With r2SCAN+rVV10, we obtain for cubic SnFrBr₃ (space group Pm3̄m, No. 221) an atomic volume of 39 Å³/atom.
With r²SCAN, we obtain for Na4Y3BiO8 (space group R-3m) an atomic volume of 14 Å³/atom.
Calculations on Dy3Cu4Sn4 (space group Immm) with r²SCAN yield an atomic volume of 20 Å³/atom.
With r2SCAN+U, we obtain for orthorhombic PuTlCs₂Br₆ (space group Pmmn, No. 59) an atomic volume of 45 Å³/atom.
Calculations on tetragonal ScMn₂S₄ (space group P4₁, No. 76) with r²SCAN yield an atomic volume of 20 Å³/atom.
Calculations on Fr2(OH)Cl (space group P21/m) with r2SCAN+rVV10 yield an atomic volume of 29 Å³/atom.
Calculations on orthorhombic AmCu₃SrBaO₇ (space group Pmm2, No. 25) with r²SCAN yield an atomic volume of 13 Å³/atom.
Calculations on tetragonal Ir₂Ni₂Y₂P₃ (space group I4̄m2, No. 119) with r²SCAN yield an atomic volume of 16 Å³/atom.
Calculations on orthorhombic Ga₅Ti₃ (space group Cmcm, No. 63) with r²SCAN yield an atomic volume of 16 Å³/atom.
With r²SCAN, we obtain for CrRh5 (space group Cmmm) an atomic volume of 14 Å³/atom.
With r²SCAN, we obtain for CePdSb (space group P63/mmc) an atomic volume of 25 Å³/atom.
With r2SCAN+rVV10, we obtain for orthorhombic ULiRbS₃ (space group Cmcm, No. 63) an atomic volume of 25 Å³/atom.
Calculations on Fr2ZnSe2 (space group Ibam) with r2SCAN+rVV10 yield an atomic volume of 36 Å³/atom.
With r2SCAN+rVV10, we obtain for triclinic Pr₇C₃Br₁₀ (space group P1̄, No. 2) an atomic volume of 29 Å³/atom.
With r²SCAN, we obtain for tetragonal SnPt₅P (space group P4/mmm, No. 123) an atomic volume of 16 Å³/atom.
Calculations on tetragonal Ir₄CoLa₂As₃ (space group P4̄m2, No. 115) with r²SCAN yield an atomic volume of 18 Å³/atom.